DFT results

When orthorhombic Co4Mn3Ge (Cmmm) is calculated with BEEF-vdW (remark: doubtful: it includes the strain energy of another functional's geometry), the configurational energy (I4/mmm ordering taken as zero) is 27.64 meV per atom.
When orthorhombic Pt4RhCuTi6 (Pmmm) is calculated with PET-OMAD-S (machine-learned potential), the configurational energy (I4/mmm ordering taken as zero) is 3.472 meV per atom.
When Ta6HfRu (Pmmm) is calculated with MACE-MPA-0 (machine-learned potential), the configurational energy (I4/mmm ordering taken as zero) is -26.54 meV per atom.
When orthorhombic AlIn2Sb3 (Cmmm) is calculated with HSE06 (remark: doubtful: it includes the strain energy of another functional's geometry), the configurational energy (I4/mmm ordering taken as zero) is 2.798 meV per atom.
When monoclinic BiSc4Se3 (P2/c) is calculated with HSE06 (remark: doubtful: it includes the strain energy of another functional's geometry), the configurational energy (I4/mmm ordering taken as zero) is -25.35 meV per atom.
We ran SevenNet-0 (machine-learned potential) on Pt2Ag (Cmmm) and found that its configurational energy (I4/mmm ordering taken as zero) is -12.65 meV per atom.
When orthorhombic BiAgSb2Te4 (Cmmm) is calculated with MACE-MPA-0 (machine-learned potential), the configurational energy (I4/mmm ordering taken as zero) is -16.15 meV per atom.
When Sc6CoNi (Cmmm) is calculated with BEEF-vdW (remark: doubtful: it includes the strain energy of another functional's geometry), the configurational energy (I4/mmm ordering taken as zero) is -1.080 meV per atom.
When orthorhombic ordered In0.25Al0.75As (Cmmm) is calculated with MACE-MPA-0 (machine-learned potential), the configurational energy (I4/mmm ordering taken as zero) is -19.03 meV per atom.
When monoclinic ULi3O4 (P2/c) is calculated with HSE06 (remark: doubtful: it includes the strain energy of another functional's geometry), the configurational energy (I4/mmm ordering taken as zero) is 58.58 meV per atom.
We ran MACE-MPA-0 (machine-learned potential) on orthorhombic AlZnSr6 (Cmmm) and found that its configurational energy (I4/mmm ordering taken as zero) is 4.361 meV per atom.
When orthorhombic Al3Ru4Ti (Cmcm) is calculated with r2SCAN, the configurational energy (I4/mmm ordering taken as zero) is 2.755 meV per atom.